First-principles data

rev-vdW-DF2 predicts that a 5-layer stack of InSe in AbbA BccB CaaC AbbA CaaC stacking (atomic planes listed from the bottom, A/B/C for anions and a/b/c for cations) (remark: not checked against measurements; sensitive to the choice of valence shells) has a perpendicular separation of neighbouring atomic planes across the gap between layers 1 and 2 from the bottom of 3.011 angstrom, a perpendicular separation of neighbouring atomic planes across the gap between layers 2 and 3 from the bottom of 3.007 angstrom, a perpendicular separation of neighbouring atomic planes across the gap between layers 3 and 4 from the bottom of 3.006 angstrom and a perpendicular separation of neighbouring atomic planes across the gap between layers 4 and 5 from the bottom of 3.010 angstrom.
optB86b-vdW gives a 6-layer stack of BN in Ab Bc Ab Bc Ca Ab stacking (atomic planes listed from the bottom, A/B/C for anions and a/b/c for cations) (remark: not checked against measurements) a perpendicular separation of neighbouring atomic planes across the gap between layers 1 and 2 from the bottom of 3.258 angstrom, a perpendicular separation of neighbouring atomic planes across the gap between layers 2 and 3 from the bottom of 3.246 angstrom, a perpendicular separation of neighbouring atomic planes across the gap between layers 3 and 4 from the bottom of 3.246 angstrom, a perpendicular separation of neighbouring atomic planes across the gap between layers 4 and 5 from the bottom of 3.250 angstrom and a perpendicular separation of neighbouring atomic planes across the gap between layers 5 and 6 from the bottom of 3.258 angstrom.
rev-vdW-DF2 predicts that a 4-layer stack of GaSe in AbbA BccB CbbC BaaB stacking (sites lettered from the bottom, anions in capitals) (remark: not checked against measurements; sensitive to the choice of valence shells) has a perpendicular separation of neighbouring atomic planes across the gap between layers 1 and 2 from the bottom of 3.205 angstrom, a perpendicular separation of neighbouring atomic planes across the gap between layers 2 and 3 from the bottom of 3.242 angstrom and a perpendicular separation of neighbouring atomic planes across the gap between layers 3 and 4 from the bottom of 3.204 angstrom.
DFT (LDA) predicts that 4L GaS (AbbA/BaaB/AccA/CaaC) (atomic planes listed from the bottom, A/B/C for anions and a/b/c for cations) (remark: not checked against measurements) has a perpendicular separation of neighbouring atomic planes across the gap between layers 1 and 2 from the bottom of 3.058 angstrom, a perpendicular separation of neighbouring atomic planes across the gap between layers 2 and 3 from the bottom of 3.017 angstrom and a perpendicular separation of neighbouring atomic planes across the gap between layers 3 and 4 from the bottom of 3.059 angstrom.